Calculated properties

Calculations on the C$_{O}$ defect in MgAl$_2$O$_4$ spinel (space group No. 227) (μ$_i$ = μ$_i$(pure element) for every species) with rev-vdW-DF2 with HSE06 band edges (remark: not checked against measurements) yield a formation energy with the Fermi level at midgap of 10.29 eV and an energetically most favorable charge state, Fermi level halfway between VBM and CBM of 0.00 e.
Calculations on the Hf$_{Sb}$ defect in alpha-Sb$_2$Te$_3$ (μ$_i$ = μ$_i$(pure element) for every species) with r2SCAN+rVV10 with HSE06 band edges (remark: an unsure finite-size correction; not checked against measurements) yield a formation energy with the Fermi level at midgap of -1.97 eV and an energetically most favorable charge state, Fermi level halfway between VBM and CBM of 1 e.
Calculations on the N$_{As}$ defect in zinc-blende InAs (space group No. 216) (μ$_i$ = μ$_i$(pure element) for every species) with rev-vdW-DF2 with HSE06 band edges (remark: not checked against measurements) yield a formation energy with the Fermi level at midgap of 1.13 eV and an energetically most favorable charge state, Fermi level halfway between VBM and CBM of 0.00 e.
With rev-vdW-DF2 with HSE06 band edges, we obtain for the Mo$_{i}$ defect in zinc-blende InP (space group No. 216) (μ$_i$ = μ$_i$(pure element) for every species) (remark: a lower state may be missing; not checked against measurements) a formation energy with the Fermi level at midgap of 3.75 eV and an energetically most favorable charge state, Fermi level halfway between VBM and CBM of 1 e.
With rev-vdW-DF2 with HSE06 band edges, we obtain for Zn on Cu's site in Cu2O (space group Pn-3m) (with the pure elements as reservoirs) (remark: not checked against measurements) a formation energy with the Fermi level at midgap of 0.04 eV and an energetically most favorable charge state, Fermi level halfway between VBM and CBM of 1 e.
Calculations on W on Ce's site in ceria (CeO2) (space group Fm-3m) (with the pure elements as reservoirs) with rev-vdW-DF2 with HSE06 band edges (remark: not checked against measurements) yield a formation energy with the Fermi level at midgap of 3.50 eV and an energetically most favorable charge state, Fermi level halfway between VBM and CBM of 2 e.
Calculations on interstitial Ti in wurtzite AlN (space group P63mc) (with the pure elements as reservoirs) with r2SCAN with HSE06 band edges (remark: a lower state may be missing; not checked against measurements) yield a formation energy with the Fermi level at midgap of 5.74 eV and an energetically most favorable charge state, Fermi level halfway between VBM and CBM of 2 e.
With DFT-HSE06, we obtain for the In$_{C}$ defect in 3C-SiC (μ$_i$ = μ$_i$(pure element) for every species) (remark: not checked against measurements) a formation energy with the Fermi level at midgap of 9.24 eV, an energetically most favorable charge state, Fermi level halfway between VBM and CBM of 2 e, a defect formation energy at the valence band maximum (q = +4) of 6.43 eV, a defect formation energy at the valence band maximum (q = +3) of 6.54 eV, a defect formation energy at the valence band maximum (q = +2) of 7.01 eV and a defect formation energy at the valence band maximum (q = +1) of 8.21 eV.